Simulation summary

Hf2NbTe (space group P4/mmm, #123) by DFT-r2SCAN → first-neighbor distance r(Hf–Nb) 2.99 Å, first-neighbor distance r(Hf–Te) 3.05 Å